We ran r²SCAN+U on Rb2Ni(H2P2O7)2·2H2O (space group P-1, #2) and found that its magnetic moment at the Ni site is 1.75 μB.
We ran r2SCAN meta-GGA on La4Re6O19 (space group I23) and found that its avg. Bader charge (La) is 2.24 e, its avg. Bader charge (Re) is 2.27 e and its avg. Bader charge (O) is -1.19 e.
We ran r²SCAN+rVV10 on Br6 Cs5 Tl1 (space group C2/m, #12) and found that its nearest-neighbour bond length d(Tl–Br) is 3.40 angstrom and its nearest-neighbour bond length d(Cs–Br) is 3.55 angstrom.
When SrInF5 (space group C2/c) is calculated with r2SCAN meta-GGA, the bulk-to-shear modulus ratio is 2.88, the speed of sound (longitudinal) is 4.95 km/s, the transverse wave speed cT is 2.41 km/s, the vm is 2.71 km/s, the Debye temperature θD is 309 K and the amorphous limit of the lattice thermal conductivity is 0.80 W m⁻¹ K⁻¹.
When Sc6 Se5 Sn1 (space group C2/m, #12) is calculated with r2SCAN meta-GGA, the resistivity × MFP, worst axis is 17.5 ×10⁻¹⁶ Ω m².
We ran r2SCAN meta-GGA on Au3 Ti2 Zn1 (space group P-3m1, #164) and found that its magnetization M is 0.25 μB/atom.
When Mo1 Ti1 Zr1 (space group Imma, #74) is calculated with r2SCAN meta-GGA, the Zr 4d partial density of states at the Fermi level per eV per Zr atom is 1.13, the Ti 3d partial density of states at the Fermi level per eV per Ti atom is 1.16 and the Mo 4d partial density of states at the Fermi level per eV per Mo atom is 0.58.
We ran r²SCAN+rVV10 on Ba1 S4 Si1 Zn1 (space group Fdd2, #43) and found that its bulk-to-shear modulus ratio is 2.10, its speed of sound (longitudinal) is 4.46 km/s, its transverse wave speed cT is 2.41 km/s, its vm is 2.69 km/s, its Debye temperature θD is 275 K and its amorphous limit of the lattice thermal conductivity is 0.61 W m⁻¹ K⁻¹.